- BaCa₂As₂ (P-3m1, no. 164): PET-OMAD-S (machine-learned potential) formation energy -1.2 eV/atom
- Sn₂Pb₉Si (P3m1, no. 156): PBEsol formation energy 0.3 eV/atom
- YSbO4 (Cmmm): HSE06 (remark: doubtful: it includes the strain energy of another functional's geometry) formation energy -2.4 eV/atom
- ordered Na₀.₅Li₁.₅BeTe₀.₅S₁.₅ (Cm, no. 8): r2SCAN formation energy -1.2 eV/atom
- VWMoRu (F-43m, no. 216): PET-OMAD-S (machine-learned potential) formation energy -0.1 eV/atom
- LaZnGa (Ima2, no. 46): MACE-MPA-0 (machine-learned potential) formation energy -0.5 eV/atom
- BeZn₃SSe₃ (P3m1, no. 156): r2SCAN+D4 formation energy -0.9 eV/atom
- Na₃AgCl₃Br (Pm-3m, no. 221): SevenNet-0 (machine-learned potential) formation energy -1.5 eV/atom
- Au₂AgZn (P4/mmm, no. 123): HSE06 formation energy -0.2 eV/atom
- Zr₂SiN (R-3m, no. 166): MS0 formation energy -1.1 eV/atom
- Ta₃RuCd₂ (P4/mmm, no. 123): LDA formation energy 0.1 eV/atom
- ordered Na₂Se₀.₇₅S₀.₂₅ (Pm-3m, no. 221): PBEsol+D3(BJ) (remark: doubtful: it includes the strain energy of another functional's geometry) formation energy -1.1 eV/atom
- TaAlRu₄ (F-43m, no. 216): MACE-MPA-0 (machine-learned potential) formation energy 0.0 eV/atom
- PtIn₂ (I4/mcm, no. 140): SevenNet-0 (machine-learned potential) formation energy -0.4 eV/atom
- Ba₃Bi₂ (P-3m1, no. 164): r2SCAN formation energy -1.2 eV/atom
- MgAu₂SiTe₄ (I-42m, no. 121): optB88-vdW formation energy -0.1 eV/atom
- ZrMoSe₄ (Pmmn, no. 59): r2SCAN+rVV10 formation energy -1.0 eV/atom
- ScPSe (I4/mmm): PBEsol formation energy -1.3 eV/atom
- KLaBaF₆ (P3, no. 143): PBEsol+D3(BJ) (remark: doubtful) formation energy -4.0 eV/atom
- MgHfZn (P4/nmm, no. 129): HSE06 formation energy -0.1 eV/atom
- ScTi2B6 (P6/mmm): r2SCAN-L formation energy -1.0 eV/atom
- Ca₂MgTe₃ (P-3m1, no. 164): SCAN+rVV10 formation energy -1.5 eV/atom
- Bi₂Sb₄As₃Se₃ (P-1, no. 2): HSE06 formation energy 0.0 eV/atom
- ordered Li₀.₅Na₀.₅AgSe (P-3m1, no. 164): MS-PBEl formation energy -0.6 eV/atom